Within DD-r2SCAN, a titanium–hydrogen defect pair (Ti_Ga–H_i) in beta-gallia (C2/m, monoclinic) (gallium site having 6 oxygen neighbours, mean distance 2.00 Å, excess of spin-up over spin-down worth 0 μB at charge +2 and 1 μB at charge +1, charge +1 relaxed to a metastable form) (remark: the pair isn't bound at some charges) is found to have a mass-weighted structural difference ΔQ = (Σ m_i ΔR_i²)^½ between charge states +2 and +1 of 1.57 amu^½ Å and a largest single-atom relaxation between charge states +2 and +1 of 0.13 Å.

the exchange reaction Sc(C2H5)2Br(g) + Zn(C2H5)2(g) → Sc(C2H5)3(g) + Zn(C2H5)Br(g) was studied in ωB97X-D3(BJ), where its length of the first reactant's scandium–bromine bond undergoing reaction equals 2.49 Å, its Mayer bond order of the reacting Sc-Br bond in the first reactant equals 0.93, its Hirshfeld partial charge on the Sc atom of the first reactant equals 0.52 e, its Zn–C bond length (reacting bond, second reactant) equals 1.96 Å, its Mayer's bond order for the reacting zinc-carbon bond in the second-listed reactant equals 0.97 and its Hirshfeld charge at the Zn center of the second reactant equals 0.48 e.

the reactant complex (RC) of the oxidative addition Ru(CH2CHCH2)2(g) + CH3CH2I(g) → Ru(CH2CHCH2)2(C2H5)I(g) (spin singlet) was studied in r2SCAN-D4//ωB97X-D3(BJ) (remark: not checked against measurements), where its ΔH(298 K) relative to separated reactants equals -79.9 kJ mol⁻¹.

A Ga atom (bonded to 4 O; 2.88 Å from the defect) at an O vacancy (charge +2; the missing O was bonded to 2 Ga; nearest metals Ga at 2.7 Å, Ga at 2.7 Å, Ga at 2.9 Å, Ga at 2.9 Å and Ga at 3.4 Å) in In-Ga-O in the amorphous phase (In:Ga at. ratio 1:5) was studied in LAK on r2SCAN geometries (remark: such values missed their lab check; a learned potential made the glass; includes a lasting rearrangement of the glass), where its ⁷¹Ga C_Q equals -24.1 MHz.

the reaction HCHO* → HCO* + H* on Ru(0001) precovered with 1.9 (EtCp) per nm² (1.59 nm² cell) was studied in rev-vdW-DF2 (remark: this method missed its lab check on clean surfaces' barriers; any barrier to entering the layer is left out), where its transition-state energy referenced to the vapor-phase reactant equals -1.29 eV.

Within optB88-vdW//rev-vdW-DF2, CH2 adsorbed on Si-terminated PtSi(011) (axes b < a < c) precovered with 15.8 Si per nm² (1.58 nm² cell) (remark: the same calculation in rev-vdW-DF2 missed its lab check on clean surfaces; an adsorbed state may be short-lived; the search may have missed a lower arrangement of the layer) is found to have a ΔE_ads relative to the clean surface (positive = weaker adsorption) of -0.65 eV.

Within HSE06 hybrid DFT, an interfacial O-vacancy–NH complex at the orthorhombic Hf0.5Zr0.5O2(100)/amorphous Al2O3 interface (z = 0.0 Å into amorphous Al2O3, with z = 0 at interface 1) (remark: one site in one model; the passivant doesn't stay bonded at the defect) is found to have a net spin polarization N↑ − N↓ in charge state +2 of 0.00 μ_B.

An Al atom (bonded to 3 O of the surface) of the adsorbed product of the step O-H* + (O)2AlMe* → (O)3Al* + CH4 (earlier: AlMe3 monomer binds at O-H and loses Me as CH4, then the grafted group loses Me as CH4 to another O-H) on amorphous SiO2 with 4.1 OH per nm² (coverage 0.69 per nm²) was studied in PBEsol ΔSCF on r2SCAN+rVV10 geometries (remark: its lab check passed, but had no case like this; one small patch, and a learned potential made the glass; the surface is metastable, as it has a lower form; its calibration, in a metal, may not carry over; the product may have lower forms), where its Al 2p3/2 core-level binding energy (CLBE, from the surface's pre-adsorption vacuum level, aligned to one measured peak) equals 81.49 eV.

Within r2SCAN-D4//ωB97X-D3(BJ), the gas-phase dissociative electron attachment e⁻ + ZrH(vinyl)3 → Zr(vinyl)3⁻ (rearranged) + H (remark: not checked against measurements; a ground state's spin is unsure) is found to have a thermodynamic threshold energy at 0 K of 2.50 eV.

A phosphorus–scandium defect pair (PSi–ScSi) in 4H-carborundum (4H structure, charge state +1, defect point group C1) was studied in HSE06 at r2SCAN's lattice, where its ⟨d(P–C)⟩ over 2 C neighbors of the defect P equals 1.781 Å.

polar orthorhombic Hf0.5Zr0.5O2 (space group Pca2_1) with 3.12% of the cations replaced by Sr and 3.12% by W (0 GPa, Hf15Zr15SrWO64 quasirandom supercell, single configuration, single domain, 1-axis on the long axis, 3-axis on the polarization vector as defined from cubic fluorite) was studied in r2SCAN meta-GGA (remark: not checked against measurements), where its 33 component of the piezoelectric strain tensor d equals -2.1 pm/V, its 31 component of the piezoelectric strain tensor d equals -7.8 pm/V, its 32 component of the piezoelectric strain tensor d equals -1.8 pm/V, its 15 component of the piezoelectric strain tensor d equals -5.3 pm/V, its 24 component of the piezoelectric strain tensor d equals 7.8 pm/V and its d33,f with in-plane substrate clamping, along c equals -4.53 pm/V.

Within ωB97M-V/C-PCM//B3LYP-D4, the aqueous cleavage of the B-N bond of B(NH2)2-NHB(NH2)2 (a cluster model of boron nitride) by water, assisted by H3PO4 (microsolvated by 3 additional waters, etchant at 1 mol L⁻¹, second alternative to the lowest-energy path found, associative mechanism) (remark: this method missed its lab check) is found to have a largest free energy barrier at 25 °C measured from the reactants or any preceding minimum of 73.2 kJ mol⁻¹.